First-principles data

the surface reaction PF2O_ads → PF2_ads + O_ads on single-crystal Rh(100) was studied in optB88-vdW//rev-vdW-DF2 (remark: the same calculation in rev-vdW-DF2 missed its lab check), where its activation energy (Ea) relative to the adsorbed reactant state equals 1.25 eV. the dissociation of adsorbed (CH3)3CNH2 into adsorbed CH3C(CH2)(CH3)NH2 and H on CO-precovered Mo(110) (10.7 CO per nm²) (1.12 nm² cell) was studied in r2SCAN+rVV10//rev-vdW-DF2 (remark: the same calculation in rev-vdW-DF2 missed its lab check on clean surfaces' barriers), where its activation energy (Ea) relative to the adsorbed reactant state equals 0.27 eV. Within optB88-vdW//rev-vdW-DF2, the reaction Ru(PhEt)(chd)* → Ru(cyclo[CH2CHCHCHCHCH])(PhEt)* + H* on Ru(10-15) precovered with 5.9 NH per nm² (1.69 nm² cell, PhEt: ethylbenzene, chd: 1,3-cyclohexadiene) (remark: the same calculation in rev-vdW-DF2 missed its lab check on clean surfaces' barriers; a bond is so stretched that an adsorbate may be little more than its pieces; the layer rearranges into a higher form than its reference, and a lower one may exist; an adsorbate's ring lies on the surface, and has nearly left its metal; it may split as it lands; the barrier may be far too high, as the path may not begin at the reactant's lowest pose; the search may have missed a lower arrangement of the layer; the barrier may be too low, as DFT didn't follow the whole path) is found to have an activation energy (Ea) relative to the adsorbed reactant state of 0.75 eV. Within rev-vdW-DF2, the splitting of N2H4* into 2 NH2* on the iridium (111) facet bearing an acetylacetonate (acac) adlayer of 1.9 ligands per nm² (1.61 nm² cell, acac: acetylacetonate) (remark: this method missed its lab check on clean surfaces' barriers) is found to have an activation energy (Ea) relative to the adsorbed reactant state of 0.18 eV and a reverse barrier referenced to the products adsorbed separately of 1.17 eV.